Calculated properties

According to r2SCAN+rVV10, an atomically thin sheet of ordered GeSe0.5Te0.5 (uniaxial strain of +1% in the sheet plane, transverse to the shortest primitive vector) has a lateral strain ε_lat (in-plane) of -0.400 %.
At the GGA-PBE level, an atomically thin sheet of tungsten disulphide (uniaxial strain of +1.5% in the sheet plane, transverse to the shortest primitive vector) shows a lateral strain ε_lat (in-plane) of -0.236 %.
At the GGA-PBE level, a sheet of Pb3GeSSe2Te (+0.75% uniaxial strain along a shortest lattice vector) shows a lateral strain ε_lat (in-plane) of -0.505 %.
According to GGA-PBEsol, an atomically thin sheet of hafnium niobium selenide HfNbSe4 (uniaxial strain of +0.5% in the sheet plane, transverse to the shortest primitive vector) has a lateral strain ε_lat (in-plane) of -0.086 %.
According to GGA-PBEsol, an atomically thin sheet of Sb2O2ClBr (uniaxial strain of +4.8% in the sheet plane, transverse to the shortest primitive vector) has a lateral strain ε_lat (in-plane) of -1.662 %.
According to GGA-PBE, an atomically thin sheet of vanadium niobium sulfide VNbS4 (uniaxial Δa/a0 = -1%, with a the shortest lattice vector) has a lateral strain ε_lat (in-plane) of 0.334 %.
At the GGA-PBE level, an atomically thin sheet of ordered InSe0.5S0.5 (uniaxial Δa/a0 = +1.2%, with a the shortest lattice vector) shows a lateral strain ε_lat (in-plane) of -0.339 %.
According to GGA-PBEsol, a sheet of Mo2SeS3 (-1.6% uniaxial strain along a shortest lattice vector) has a lateral strain ε_lat (in-plane) of 0.352 %.
According to GGA-PBEsol, an atomically thin sheet of SnZrS2Se2 (uniaxial Δa/a0 = +1%, with a the shortest lattice vector) has a lateral strain ε_lat (in-plane) of -0.266 %.
At the GGA-PBEsol level, an atomically thin sheet of germanium monoselenide (uniaxial Δa/a0 = +1.5%, with a the shortest lattice vector) shows a lateral strain ε_lat (in-plane) of -1.024 %.
According to GGA-PBE, a sheet of SnPtSe4 (+1.2% uniaxial strain in its plane, at right angles to a shortest lattice vector) has a lateral strain ε_lat (in-plane) of -0.237 %.
According to GGA-PBEsol, an atomically thin sheet of titanium molybdenum telluride TiMoTe4 (uniaxial Δa/a0 = +1%, with a the shortest lattice vector) has a lateral strain ε_lat (in-plane) of 0.007 %.
According to GGA-PBEsol, a sheet of PbSn3O4 (+1.2% uniaxial strain along a shortest lattice vector) has a lateral strain ε_lat (in-plane) of -1.012 %.
According to GGA-PBEsol, an atomically thin sheet of In8Te2Se5S (uniaxial strain of +1.5% in the sheet plane, transverse to the shortest primitive vector) has a lateral strain ε_lat (in-plane) of -0.397 %.
According to GGA-PBEsol, a sheet of HfZrO3Te (+2% uniaxial strain along a shortest lattice vector) has a lateral strain ε_lat (in-plane) of -0.303 %.
According to GGA-PBE, an atomically thin sheet of ordered MoS0.5Se1.5 (uniaxial Δa/a0 = +1%, with a the shortest lattice vector) has a lateral strain ε_lat (in-plane) of -0.236 %.
According to GGA-PBEsol, a sheet of GeBiSbTe4 (+1.5% uniaxial strain along a shortest lattice vector) has a lateral strain ε_lat (in-plane) of -0.358 %.
According to GGA-PBEsol, a sheet of YCI (+1.5% uniaxial strain along a shortest lattice vector) has a lateral strain ε_lat (in-plane) of -0.236 %.
At the GGA-PBE level, an atomically thin sheet of hafnium zirconium tin sulfide HfZrSn4S12 (uniaxial Δa/a0 = +4%, with a the shortest lattice vector) shows a lateral strain ε_lat (in-plane) of -1.091 %.
At the r²SCAN level, an atomically thin sheet of ordered WS0.5Se1.5 (uniaxial strain of +3% in the sheet plane, transverse to the shortest primitive vector) shows a lateral strain ε_lat (in-plane) of -0.582 %.
According to GGA-PBE, an atomically thin sheet of BiScSb2Se2Te4 (uniaxial Δa/a0 = -1.5%, with a the shortest lattice vector) has a lateral strain ε_lat (in-plane) of 0.338 %.
At the GGA-PBEsol level, an atomically thin sheet of hafnium zirconium titanium sulfide Hf2ZrTi2S10 (uniaxial strain of -1% in the sheet plane, transverse to the shortest primitive vector) shows a lateral strain ε_lat (in-plane) of 0.199 %.
According to GGA-PBE, an atomically thin sheet of SnGeBi4Te8 (uniaxial strain of +1.5% in the sheet plane, transverse to the shortest primitive vector) has a lateral strain ε_lat (in-plane) of -0.337 %.
According to GGA-PBEsol, an atomically thin sheet of Al4TeSe2S (uniaxial strain of +2% in the sheet plane, transverse to the shortest primitive vector) has a lateral strain ε_lat (in-plane) of -0.434 %.
At the r²SCAN level, an atomically thin sheet of ordered W0.25Mo0.75S2 (uniaxial Δa/a0 = +4.5%, with a the shortest lattice vector) shows a lateral strain ε_lat (in-plane) of -1.188 %.
According to GGA-PBEsol, an atomically thin sheet of WSeTe (uniaxial strain of +1% in the sheet plane, transverse to the shortest primitive vector) has a lateral strain ε_lat (in-plane) of -0.154 %.
According to GGA-PBEsol, an atomically thin sheet of zirconium tin sulfide ZrSnS4 (uniaxial strain of +0.75% in the sheet plane, transverse to the shortest primitive vector) has a lateral strain ε_lat (in-plane) of -0.135 %.
According to GGA-PBEsol, an atomically thin sheet of ordered W0.5Mo0.5S2 (uniaxial strain of +6% in the sheet plane, transverse to the shortest primitive vector) has a lateral strain ε_lat (in-plane) of -1.119 %.
At the DFT-LDA level, a sheet of BiNbSe4 (+0.75% uniaxial strain in its plane, at right angles to a shortest lattice vector) shows a lateral strain ε_lat (in-plane) of -0.212 %.
According to GGA-PBE, an atomically thin sheet of ordered Sb2Se1.5Te1.5 (uniaxial Δa/a0 = +1.5%, with a the shortest lattice vector) has a lateral strain ε_lat (in-plane) of -0.375 %.
At the GGA-PBE level, an atomically thin sheet of ordered W0.5Mo0.5O3 (uniaxial Δa/a0 = +1%, with a the shortest lattice vector) shows a lateral strain ε_lat (in-plane) of -0.252 %.
At the GGA-PBEsol level, an atomically thin sheet of zirconium platinum sulfide ZrPtS4 (uniaxial strain of +2% in the sheet plane, transverse to the shortest primitive vector) shows a lateral strain ε_lat (in-plane) of -0.215 %.